According to r2SCAN with hybrid band edges, amorphous Zr0.9Al0.1O1.19N0.51 on GaN (remark: a learned potential made the glass) has a hole barrier height of -0.025 eV.